{"compound": "B6 Co21 Mn2", "space_group": "Fm-3m", "system": "calculated at 600 K", "method": "r²SCAN", "median heat-carrier MFP [nm]": 11, "median phonon group velocity (heat-carrying modes) [km s⁻¹]": 3.1, "median relaxation time of heat-carrying phonons [ps]": 3.7}
{"compound": "B2 NiAl", "space_group": "Pm-3m", "method": "r²SCAN", "resistivity temperature coefficient α at room temperature [% per K]": 0.37, "77 K resistivity [uOhm cm]": 0.76, "8 nm wire resistivity at room temperature along the best of three axes [uOhm cm]": 15, "current-weighted electron mean free path at room temperature [nm]": 19, "τ_Drude (300 K) [fs]": 17, "electronic heat conductivity λe at room temperature by the Wiedemann–Franz–Lorenz law [W/(m K)]": 130}
{"compound": "zinc diselenite (ZnSe2O5)", "space_group": "Pbcn", "system": "calculated at 600 K", "method": "r²SCAN", "phonon thermal conductivity (κph) [W/(m K)]": 1.3, "κL (isotopically pure) [W/(m K)]": 1.3, "polycrystalline lattice thermal conductivity (100 nm grain size) [W/(m K)]": 1.2, "phonon thermal diffusivity [mm²/s]": 0.45, "isochoric volumetric heat capacity [MJ/(m³ K)]": 2.85, "heat-capacity-weighted anharmonic phonon linewidth as a percentage of frequency": 7.8}
{"compound": "SrVMoO6", "space_group": "P1", "method": "r2SCAN+U and HSE06", "frequency of the highest polar LO mode [cm-1]": 862}
{"compound": "In3 Sc10 Te3", "space_group": "P-62m", "method": "r²SCAN", "E_form [eV per atom]": -0.74}
{"compound": "alpha-magnesium chloride", "space_group": "R-3m", "system": "electrons", "method": "r2SCAN with spin–orbit coupling", "absolute Seebeck coefficient S(T = 600 K) at doping level N = 1e+18 cm⁻³ [μV K⁻¹]": -461, "absolute Seebeck coefficient S(T = 600 K) at doping level N = 1e+19 cm⁻³ [μV K⁻¹]": -267, "absolute Seebeck coefficient S(T = 600 K) at doping level N = 1e+20 cm⁻³ [μV K⁻¹]": -102}
{"compound": "CuHg2BS4", "space_group": "I-4", "method": "r²SCAN", "Froehlich coupling parameter of the electron polaron": 0.442, "polaron binding energy for electrons [meV]": 8.7, "electron effective mass including polaronic renormalisation [mₑ]": 0.11, "Fröhlich α (holes)": 0.999, "hole polaron stabilization energy [meV]": 20, "hole effective mass including the polaron correction [mₑ]": 0.89}
{"compound": "B9 Mg1 N1", "space_group": "R-3m", "system": "Mg 2p core level, reference: magnesium, in space group 194", "method": "r²SCAN", "core-electron binding energy (CEBE) measured from the VB top [eV]": 50.84, "XPS chemical shift [eV]": 1.34, "core-level shift in the initial-state approximation [eV]": -0.06, "final-state contribution to the core-level shift [eV]": 1.40}